DFT results

chlorinated (-111) face of monoclinic-phase HfO2 with 2.3 singly coordinated and 6.9 bridging Cl ligands per nm², MoF6 adsorbed, 1.31 nm² supercell
functional: transition-state theory on optB88-vdW//r2SCAN+rVV10
remark: not checked against measurements; includes the strain of a crowded layer
log10 of the rate coefficient for molecular desorption in s⁻¹ at 150 °C: 12.0
log10 of the rate coefficient for molecular desorption in s⁻¹ at 250 °C: 12.7
log10 of the rate coefficient for molecular desorption in s⁻¹ at 350 °C: 13.1

α-cristobalite SiO2(101) surface with 4.9 Cl atoms per nm², reaction MoOCl4 → MoOCl4* (with its Mo=O added across a bond of the surface's Si, which opens), 1.63 nm² supercell
functional: optB88-vdW//r2SCAN+rVV10
remark: not checked against measurements
energy of the adsorbed products relative to the separated reactants: 1.37 eV

W (110), bare, reaction HfCp(NMe2)3 → C11H22HfN3* + H* (by C-H scission; HfCp(NMe2)3 = (cyclopentadienyl)tris(dimethylamido)hafnium) at a full inhibitor layer of 1-octanethiol (bound by OctSH → C8H17S* + ½ H2; 6.1 per nm²), less one molecule per cell,, 1.48 nm² supercell
functional: rev-vdW-DF2//r2SCAN+rVV10
remark: not checked against measurements; from a constrained structure, not a true saddle
E_TS relative to the separated reactants: 4.79 eV
E_a from the adsorbed state: 5.32 eV
E_TS(inhibited) − E_TS(uninhibited), each at its best site: 7.45 eV

Ru (0001), bare, tris(acetylacetonato)rhodium adsorbed, 1.57 nm² supercell
functional: RPBE//r2SCAN+rVV10
remark: not checked against measurements; crowded by its periodic images; the adsorbed molecule has a nearly broken bond
non-dissociative adsorption energy (negative if bound): 1.16 eV

TiN (100), bare, reaction Ru(EtCp)2 → C14H17Ru* + H* (by C-H scission, on the surface's metal atoms; Ru(EtCp)2 = bis(ethylcyclopentadienyl)ruthenium) at a full inhibitor layer of diethyl disulfide (bound by Et2S2 → 2 C2H5S*; 2.8 per nm²), 1.78 nm² supercell
functional: rev-vdW-DF2//r2SCAN+rVV10
remark: not checked against measurements; from a constrained structure, not a true saddle; its electronic state is in doubt
E_TS relative to the separated reactants: 2.41 eV
E_a from the adsorbed state: 2.97 eV
E_TS(inhibited) − E_TS(uninhibited), each at its best site: 1.93 eV

Si(100)-2×1:H, with a single H on every dimer atom, reaction Si-H* + Hf(OiPr)4 → Si-OiPr* + HfH(OiPr)3 (Hf(OiPr)4 = tetraisopropoxohafnium), 2.36 nm² supercell
functional: r2SCAN+rVV10
remark: this method missed its lab check on barriers
E_a from the adsorbed state: 0.91 eV
E_TS relative to the separated reactants: 0.16 eV

a-Al2O3 with a surface OH coverage of 7.2 per nm², reaction O-H* + MoO2(acac)2 → O-MoO2(acac)* + Hacac (MoO2(acac)2 = bis(acetylacetonato)dioxomolybdenum) at a full inhibitor layer of (dimethylamino)trimethylsilane (bound by SiMe3(NMe2) + H* → SiC3H9* + C2H7N; 2.7 per nm²), surface cell area 1.11 nm², p = 10 Pa
functional: transition-state theory on r2SCAN+rVV10
remark: not checked against measurements; from a constrained structure, not a true saddle; one patch of a glass that a learned potential made; the slab has a lower form; the true top may be higher; with estimated vibrations
Arrhenius activation energy at 250 °C, relative to the adsorbed state: 1.23 eV
log10 of the first-order pre-exponential factor for reaction of the adsorbed species in s⁻¹ at 250 °C: 10.1
log10 of the first-order rate constant for reaction of the adsorbed species, in s⁻¹, at 250 °C: -1.7
log10 of the backward rate constant (s⁻¹) at 250 °C: 1.5
log10 of the reactive sticking coefficient at 250 °C: -12.7

bare cubic TaN(100), distorted, H2O adsorbed on a full inhibitor layer of butylphosphonic acid (bound by BuPO3H2 → PC4H10O3* + ½ H2; 5.2 per nm²), 1.54 nm² cell, gas at 10 Pa
functional: transition-state theory on r2SCAN+rVV10
remark: this method missed its lab check on layers' densities and losses; the ideal slab's distortion is peculiar to this cell; the reference surface relaxed to a lower form
log10 θ_eq of the intact molecule at 250 °C, neglecting reactions: -7.8

Pt (111), bare, reaction Hf(MeCp)2Me(OMe) → C14H19HfO* + H* (by C-H scission; Hf(MeCp)2Me(OMe) = methoxo(methyl)bis(methylcyclopentadienyl)hafnium), surface cell area 1.07 nm², p = 10 Pa
functional: transition-state theory on rev-vdW-DF2//r2SCAN+rVV10
remark: this method missed its lab check on sticking probabilities; its electronic state is in doubt; with estimated vibrations
log10 of the first-order rate constant for reaction of the adsorbed species, in s⁻¹, at 250 °C: 4.9

amorphous Si3N4 with 4.3 NH2 and 4.3 NH per nm², carrying the product of N-H* + MoCp2H2 → N-MoH2(C5H5)* + CpH, H2 adsorbed, 1.16 nm² cell, gas at 10 Pa
functional: transition-state theory on rev-vdW-DF2//r2SCAN+rVV10
remark: not checked against measurements; includes a rearrangement of the surface; one patch of a glass that a learned potential made; the slab has a lower form
log10 θ_eq of the intact molecule at 250 °C, neglecting reactions: -9.8

RuO2 (110), bare, HfCl4 adsorbed, surface cell area 1.18 nm², p = 10 Pa
functional: transition-state theory on optB88-vdW//r2SCAN+rVV10
remark: not checked against measurements; its electronic state is in doubt; r2SCAN+rVV10's magnetism here may be an artefact
log10 θ_eq of the intact molecule at 250 °C, neglecting reactions: 0.0

hydroxylated wurtzite ZnO(0001), with 5.6 bridging OH per nm², reaction O-[C3H9Si]* + MoO2Cl2 → O-MoOCl2(O[C3H9Si])* at a full inhibitor layer of (dimethylamino)trimethylsilane (bound by SiMe3(NMe2) + H* → SiC3H9* + C2H7N; 2.8 per nm²), less one molecule per cell,, 1.44 nm² cell, gas at 10 Pa
functional: transition-state theory on rev-vdW-DF2//r2SCAN+rVV10
remark: not checked against measurements; an unconfirmed saddle; other bonds change too; the polar slab has an unscreened field; with estimated vibrations
log10 of the first-order rate constant for reaction of the adsorbed species, in s⁻¹, at 400 °C: -3.4

Mo (110), bare, reaction CoCp2 → Co(C5H5)* + C5H5* (CoCp2 = bis(cyclopentadienyl)cobalt), 1.12 nm² supercell
functional: rev-vdW-DF2//r2SCAN+rVV10
remark: r2SCAN+rVV10 missed its lab check on barriers; crowded by its periodic images; from a constrained structure, not a true saddle; the adsorbed molecule has a nearly broken bond
E_a from the adsorbed state: 1.38 eV

Cu (111), bare, reaction C8H18O3P* + H2 → OctPO3H2 + H* at a full inhibitor layer of octylphosphonic acid (bound by OctPO3H2 → PC8H18O3* + ½ H2; 5.4 per nm²), 1.48 nm² supercell
functional: rev-vdW-DF2//r2SCAN+rVV10
remark: r2SCAN+rVV10 missed its lab check on layers' densities and losses; other bonds change too
reaction energy from the separated reactants to the separated products: 1.17 eV
energy required to desorb the gaseous product: 0.79 eV

amorphous MoO3 surface bearing 4.1 OH groups per square nanometer, a model of the native oxide on Mo metal, reaction O-[C4H12NSi]* + MoO2Cl2 → O-MoOCl2(O[C4H12NSi])* at a full inhibitor layer of bis(dimethylamino)dimethylsilane (bound by SiMe2(NMe2)2 + H* → SiC4H12N* + C2H7N; 2.0 per nm²), surface cell area 1.46 nm², p = 10 Pa
functional: transition-state theory on rev-vdW-DF2//r2SCAN+rVV10
remark: not checked against measurements; one patch of a glass that a learned potential made; with estimated vibrations
log10 of the first-order rate constant for reaction of the adsorbed species, in s⁻¹, at 400 °C: 0.9

Co (0001), bare, HfCl4 adsorbed on a full inhibitor layer of butylphosphonic acid (bound by BuPO3H2 → PC4H10O3* + ½ H2; 5.4 per nm²), less one molecule per cell,, 1.47 nm² supercell
functional: transition-state theory on rev-vdW-DF2//r2SCAN+rVV10
remark: not checked against measurements; with estimated vibrations
log10 of the rate coefficient for molecular desorption in s⁻¹ at 150 °C: 12.0
log10 of the rate coefficient for molecular desorption in s⁻¹ at 250 °C: 12.9